Calculated properties

SnGeSe4 [I-4], periodic 3/3 multilayer
functional: r2SCAN
density: 4.634 g/cm³
mean distance to the nearest neighbour: 2.439 Å
lattice constant a: 6.013 Å
lattice constant c: 30.16 Å
mean distance from Ge to its 4 nearest neighbours: 2.373 Å
mean distance from Sn to its 4 nearest neighbours: 2.548 Å

Cs2AuCuTe2 [C2/m]
functional: PBEsol
theoretical band gap: 1.29 eV